DFT results

Within MACE-MPA-0 (machine-learned potential), the ilmenite-type TaLiO3 (0001) surface (t_film = 4.8 Å) is found to have a surface formation energy of 0.29 J m-2.
the trigonal In3PAs2 (11-20) surface (P3m1) (t_film = 6.4 Å) was studied in PET-OMAD-S (machine-learned potential), where its surface formation energy equals 0.60 J m-2.
Within WC, the rock-salt CeS (110) surface (t_film = 7.9 Å) (remark: doubtful: it includes the strain energy of another functional's geometry) is found to have a surface formation energy of 1.43 J m-2.
Within DFT (r2SCAN), the (110) surface of rock-salt BaSe (Fm-3m) (13.9 Å film) is found to have a surface formation energy of 0.67 J m-2.
Within DFT-PBEsol, the monoclinic GaCuSSe (010) surface (Cc) (t_film = 11.5 Å) is found to have a surface formation energy of 0.47 J m-2.
the trigonal NbTaN (11-20) surface (P3m1) (t_film = 7.7 Å) was studied in DFT (r2SCAN) (remark: doubtful: it includes the strain energy of another functional's geometry), where its surface formation energy equals 2.76 J m-2.
the rhombohedral Li4Cl3Br (11-20) surface (R-3m) (t_film = 9.3 Å) was studied in DFT-PBE, where its surface formation energy equals 0.28 J m-2.
The (10-11) surface of BaMg2Sb2 (P-3m1) (14.9 Å film) was studied in DFT (LDA) (remark: doubtful: it includes the strain energy of another functional's geometry), where its surface formation energy equals 0.83 J m-2.
Within DFT-PBEsol, the C54 TiSi2 (100) surface (t_film = 6.0 Å) is found to have a surface formation energy of 2.40 J m-2.
Experiment gives Pd (fcc, Fm-3m) a mean surface energy of 2.1 J/m². Within PW91, the face-centered cubic Pd (001) surface (t_film = 17.4 Å) (remark: doubtful: it includes the strain energy of another functional's geometry) is found to have a surface formation energy of 1.48 J m-2.
Within LDA (VWN), the (111) surface of L12 MnPt3 (Pm-3m) (11.3 Å film) (remark: doubtful: it includes the strain energy of another functional's geometry) is found to have a surface formation energy of 2.22 J m-2.
the tetragonal GaSb (100) surface (I-4m2) (t_film = 10.9 Å) was studied in DFT (LDA) (remark: doubtful: it includes the strain energy of another functional's geometry), where its surface formation energy equals 0.49 J m-2.
Within BLYP, the δ-TiN (001) surface (t_film = 8.4 Å) (remark: doubtful: it includes the strain energy of another functional's geometry) is found to have a surface formation energy of 0.87 J m-2.
the C40 CrSi2 (0001) surface (P6222) (t_film = 10.6 Å) was studied in DFT-PBE (remark: doubtful), where its surface formation energy equals 1.90 J m-2.
Within PBE+D3, the monoclinic Zn2Cd3Se4Te (010) surface (Cm) (t_film = 4.3 Å) (remark: doubtful: it includes the strain energy of another functional's geometry) is found to have a surface formation energy of 0.44 J m-2.
Within MACE-MPA-0 (machine-learned potential), the (001) surface of K2NiF4-type Ba2RuO4 (I4/mmm) (13.6 Å film) is found to have a surface formation energy of 0.33 J m-2.
the Na3As-type Na3P (0001) surface (t_film = 8.8 Å) was studied in PET-MAD-S 1.6 (machine-learned potential), where its surface formation energy equals 0.38 J m-2.
The (010) surface of M-YTaO4 (C2/c) (16.6 Å film) was studied in revTPSS (remark: doubtful: it includes the strain energy of another functional's geometry), where its surface formation energy equals 1.43 J m-2.
The (110) surface of LaOBiTe2 (P4/nmm) (6.4 Å film) was studied in MACE-MPA-0 (machine-learned potential), where its surface formation energy equals 0.51 J m-2.
Within LAK, the trigonal B2AsSb (11-20) surface (P3m1) (t_film = 5.3 Å) (remark: doubtful: it includes the strain energy of another functional's geometry) is found to have a surface formation energy of 1.09 J m-2.
the trigonal In2PSb (11-20) surface (P3m1) (t_film = 8.9 Å) was studied in DFT-PBE, where its surface formation energy equals 0.29 J m-2.
The (010) surface of In3AlGa2P3As3 (Cm) (6.1 Å film) was studied in DFT-PBEsol, where its surface formation energy equals 0.63 J m-2.
Within DFT (r2SCAN), the hexagonal Co5Fe (11-20) surface (P-6m2) (t_film = 7.4 Å) (remark: doubtful: it includes the strain energy of another functional's geometry) is found to have a surface formation energy of 2.32 J m-2.
the orthorhombic Pt2GeSi (010) surface (Pmc21) (t_film = 6.0 Å) was studied in PET-MAD-S 1.6 (machine-learned potential), where its surface formation energy equals 1.72 J m-2.
Within DFT (LDA), the tetragonal ZrGeTe (100) surface (P4/nmm) (t_film = 11.6 Å) (remark: doubtful: it includes the strain energy of another functional's geometry) is found to have a surface formation energy of 1.43 J m-2.
Within DFT (LDA), the rhombohedral ZnHg2Cd2Te5 (11-20) surface (R3m) (t_film = 4.6 Å) (remark: doubtful: it includes the strain energy of another functional's geometry) is found to have a surface formation energy of 0.25 J m-2.
the hexagonal CdTe (10-10) surface (t_film = 12.1 Å) was studied in PW91 (remark: doubtful: it includes the strain energy of another functional's geometry), where its surface formation energy equals 0.26 J m-2.
the orthorhombic Sn4Cu (110) surface (Ccce) (t_film = 8.3 Å) was studied in DFT (LDA) (remark: doubtful: it includes the strain energy of another functional's geometry), where its surface formation energy equals 0.58 J m-2.
Within DFT-PBEsol, the orthorhombic CuSr2O3 (100) surface (Immm) (t_film = 3.6 Å) (remark: doubtful: it includes the strain energy of another functional's geometry) is found to have a surface formation energy of 1.10 J m-2.
the orthorhombic ZrGeO4 (010) surface (Cmmm) (t_film = 6.7 Å) was studied in DFT (r2SCAN), where its surface formation energy equals 1.01 J m-2.
The (110) surface of PtPdNi2 (Pmmm) (4.3 Å film) was studied in DFT-PBE, where its surface formation energy equals 1.61 J m-2.
Within DFT-PBE, the hexagonal WTaN2 (11-20) surface (P-6m2) (t_film = 7.2 Å) (remark: doubtful: it includes the strain energy of another functional's geometry) is found to have a surface formation energy of 2.30 J m-2.